tetragonal Sc4CuIn3 [P4/mmm] was studied in r²SCAN, where its nearest neighbours (Sc–Cu) equals 2.79 Å and its nearest neighbours (Sc–In) equals 3.11 Å.